With SOGGA, we obtain for the (110) surface of TaW2Mo (space group Fm-3m) (film thickness 6.7 Å) a density of states within about 0.2 eV of the Fermi level of 1.077 states/eV per atom. With rMS-RPBEl, we obtain for the (010) surface of Ca2CoTeO6 (space group P21/c) (11.2 Å film) a net moment of 0.40 μB/atom. Calculations on a neutral vacancy on the Ge sublattice (3-fold site) in a sheet of Ge2O3 (germanium-rich, 30 atoms/cell) with LDA (remark: doubtful: it includes the strain energy of another functional's geometry) yield a defect formation energy of 3.31 eV. With r2SCAN, we obtain for Ca4Zn2Cd2As3P (space group Pm) a mean electron mass of 0.33 m_e. Calculations on neutral interstitial He in Ba2Cu2CoO2S2 (space group I4/mmm) (supercell of 36 atoms) with r2SCAN+rVV10 yield a density of states within about 0.4 eV of the Fermi level of 0.109 states/eV per atom and a largest spin moment on one atom of 2.368 μB. Calculations on Ti replacing Ni in rhombohedral LaNiO3 (1-in-8 replacement) with r2SCAN yield a lattice constant a of 5.491 Å, a lattice constant c of 13.16 Å, a mean distance from the doped site to its 6 nearest neighbours of 1.940 Å and a change in volume per atom of 1.684 %. Calculations on Nb replacing Sb in SnSb2Te4 (space group R-3m) (1-in-8 replacement) with LDA (remark: doubtful: it includes the strain energy of another functional's geometry) yield a substitution energy of 0.42 eV. When ZnSe0.5Te0.5 (alloy, F-43m) is measured, the band gap is 2.12 eV. With HSE06, we obtain for Zn2SeTe (space group P3m1) a calculated widest gap near the Fermi level of 1.412 eV and a calculated gap between filled and empty levels of 1.412 eV. With PBEsol, we obtain for the (100) surface of Tl2PtCl5Br (space group I4mm) (film thickness 10.4 Å) a surface energy of 0.09 J/m2. Calculations on Ni2PdCd4 (space group I4/mmm) with SOGGA yield a volume of 15.7 Å³/atom. With LDA, we obtain for 9R-BaRuO3 (space group R-3m) (remark: doubtful: it includes the strain energy of another functional's geometry) an energy of formation of -2.38 eV/atom. With r2SCAN+D4+SOC, we obtain for BaSrNCl (space group R3m) a volume of 25.0 Å³/atom.